At the PET-OMat-S (machine-learned potential) level, PbNdV2O5 in P4/mmm shows a Voigt–Reuss–Hill shear modulus of 36.89 GPa, a Hill-averaged Young's modulus of 99.97 GPa, an elastic tensor component C11 of 198.4 GPa, an elastic tensor component C12 of 155.0 GPa, an elastic tensor component C13 of 69.79 GPa and an elastic tensor component C33 of 125.1 GPa. At the GGA-PBE level, InGa2P3 in P63mc shows a Voigt–Reuss–Hill shear modulus of 41.59 GPa, a Hill-averaged Young's modulus of 103.8 GPa, an elastic tensor component C11 of 126.7 GPa, an elastic tensor component C12 of 43.23 GPa and an elastic tensor component C13 of 30.59 GPa. According to MACE-MPA-0 (machine-learned potential), CaGaAlTe4 in I222 has a Voigt–Reuss–Hill shear modulus of 11.93 GPa and a Hill-averaged Young's modulus of 30.99 GPa. At the SevenNet-0+D3(BJ) (machine-learned potential) level, Sb2S3 in R-3m shows a Voigt–Reuss–Hill shear modulus of 13.89 GPa, a Hill-averaged Young's modulus of 37.80 GPa, an elastic tensor component C11 of 65.59 GPa, an elastic tensor component C12 of 37.05 GPa, an elastic tensor component C13 of 34.46 GPa and an elastic tensor component C33 of 62.77 GPa. At the SevenNet-l3i5 (machine-learned potential) level, ScAl5N6 in R3 shows a Voigt–Reuss–Hill shear modulus of 93.04 GPa, a Hill-averaged Young's modulus of 238.1 GPa, an elastic tensor component C11 of 324.0 GPa, an elastic tensor component C12 of 142.2 GPa, an elastic tensor component C13 of 114.6 GPa and an elastic tensor component C33 of 251.0 GPa. According to PET-MAD-S 1.6 (machine-learned potential), MoP in I41md has a Voigt–Reuss–Hill shear modulus of 110.7 GPa, a Hill-averaged Young's modulus of 278.8 GPa, an elastic tensor component C11 of 343.9 GPa, an elastic tensor component C12 of 133.0 GPa, an elastic tensor component C13 of 126.6 GPa and an elastic tensor component C33 of 285.8 GPa. At the MACE-MPA-0 (machine-learned potential) level, Co3PtNi8 in C2/m shows a Voigt–Reuss–Hill shear modulus of 107.3 GPa and a Hill-averaged Young's modulus of 277.2 GPa. At the GGA-PBEsol level, marcasite-type RuP2 shows a Voigt–Reuss–Hill shear modulus of 147.7 GPa, a Hill-averaged Young's modulus of 358.4 GPa, a Poisson's ratio ν_H in the Hill approximation of 0.213, a polycrystalline longitudinal elastic wave velocity v_l of 8.010 km s⁻¹ and a transverse wave speed c_T in a polycrystalline solid of 4.835 km s⁻¹.